* BiInAu2 (space group Pmmm, No. 47): GGA-PBEsol mass density 12.55 g/cm³, avg. NN distance rNN 2.870 Å, lattice parameter a 4.026 Å, lattice constant b 4.092 Å, unit-cell edge length c 5.763 Å, average of the 10 shortest interatomic distances from the Au site 3.343 Å
* MnGeO3 (manganese metagermanate) (space group R32, No. 155): AM05 (remark: not the ground state) average DOS within approximately ±0.2 eV of the Fermi level 0.111 states/eV per atom, spin polarization near the Fermi level 92.34 %, maximum local spin moment 4.423 Bohr magnetons [lab value: MnGeO3 (orthopyroxene (enstatite type), Pbca): ordered moment = 4.27 μB (for Mn, 1.1 K, second Mn sublattice, neutron diffraction)]
* FeTi4 (space group I4/m, No. 87): r²SCAN formation enthalpy -0.06 eV atom⁻¹
* Cd2Pd5Cu (space group I4/mmm, No. 139), on the lattice of AgPd5Cd2: MVS average DOS within approximately ±0.2 eV of the Fermi level 0.561 states/eV per atom
* Pd4CaO8 (space group R-3m, No. 166), -1.5% biaxial strain in the (0001) plane: BEEF-vdW mean atomic volume 14.5 Å3/atom
* PdRh4Sc5 (space group P4/mmm, No. 123), on the lattice of Sc5Co4Pd: GGA-PBEsol average DOS within approximately ±0.2 eV of the Fermi level 0.445 states/eV per atom
* Zn7CdS5Se3 (space group P3m1, No. 156): GGA-PBEsol hole effective mass (harmonic mean over directions) 0.383 m₀
* Ag7Nb (space group Fm-3m, No. 225): SCAN (remark: doubtful: a missing or small moment may come from starting with too little spin, or none) average DOS within approximately ±0.2 eV of the Fermi level 1.110 states/eV per atom